DFT results

compound, space group, method, net spin moment [μB per atom]
In2PdPtTi2, P-6m2, r2SCAN, 0.00